Q: What does r2SCAN meta-GGA give for Tm3TaPt12 (P4/mmm, no. 123)?
A: The shear modulus is 94 GPa and the Young's modulus is 247 GPa.

Task: estimate the r2SCAN+rVV10 result for GaAsO3 (C2/c, no. 15).
Answer: shear modulus 41 GPa and Young's modulus 101 GPa

Q: What does r2SCAN+rVV10 give for Ba2Nd2Bi3 (R-3m)?
A: The shear modulus is 12 GPa and the Young's modulus is 30 GPa.

Task: estimate the r2SCAN meta-GGA result for Mg4(SO4)3(SeO4) (P-4m2, no. 115).
Answer: shear modulus 46 GPa and Young's modulus 119 GPa